DFT results

RPBE//r2SCAN+rVV10 run on H-covered Si(110), reaction BH3(g) + H* → BH2* + H2(g) (exchange with a surface group; the two bonds swap partners) at a surface Si atom, 1.25 nm² simulation cell (remark: not checked against measurements) finished: adsorption energy prior to reaction, negative for binding = -0.43 eV, reaction energy ΔE, separated reactants → separated products = 0.21 eV, E(adsorbed products) − E(separated reactants), before desorption = 0.23 eV, E_des of the gaseous product = -0.02 eV
ωB97M-V//r2SCAN+rVV10 run on a-SiO₂ with 4.1 OH/nm², reaction O-H* + SiH2(NEt2)2 → O-SiH2(NEt2)* + HNEt2 (first ligand exchange), 1.45 nm² simulation cell (remark: not checked against measurements; one patch of a glass that a learned potential made) finished: adsorption energy prior to reaction, negative for binding = -1.19 eV, reaction energy ΔE, separated reactants → separated products = -1.21 eV, reaction energy from separated reactants to separated products, best site found = -1.33 eV